Calculated properties

intermetallic LaCu₂Ga₃ (P6/mmm, No. 191), Hg_{Ga} center, 1 in 18
functional: r²SCAN
ΔE_sub: 0.62 eV

scandium copper silicide Sc₃Cu₄Si₄ (C2/m, No. 12), Al_{Si} center (3-fold site), 1 in 12
functional: HSE
density of states within about 0.4 eV of the Fermi energy: 0.224 states/eV per atom

intermetallic TaMnIrRh (I4̄m2, No. 119), neutral Mn_{Rh} center, 32-atom cell
functional: r²SCAN
remark: doubtful: it relaxed to a cell whose proportions differ from the given one's by over 8%
density of states within about 0.4 eV of the Fermi energy: 0.524 states/eV per atom
spin polarization near EF: -6.90 %
M_tot per cell: 2.872 μB
highest spin magnetic moment among all atomic sites: 4.035 μB

Pb₃SnSSe₃ (Pmm2, No. 25), neutral Vac_{Se} center (site 3 of 3), 32-atom cell
functional: GGA-PBEsol
calculated energy gap between occupied and unoccupied states: 0.000 eV

tantalum niobium vanadium oxide TaNbV₂O₆ (R3, No. 146), Ti_{V} center (site 1 of 2), 1 in 8
functional: optPBE-vdW
remark: doubtful: it includes the strain energy of another functional's geometry
ΔE_sub: -1.17 eV

calcium indium gallium nitride Ca₂InGaN₂ (P4mm, No. 99), Al_{Ga} center, 1 in 4
functional: r²SCAN
ΔE_sub: -0.23 eV

(100) intermetallic Ta₃NbV surface (C2/m, No. 12), 19.8 Å film
functional: HSE
workfunction: 3.60 eV

hafnium zirconium niobium silicide HfZrNb₂Si₂ (I4mm, No. 107)
functional: r²SCAN
density of states within about 0.4 eV of the Fermi energy: 0.464 states/eV per atom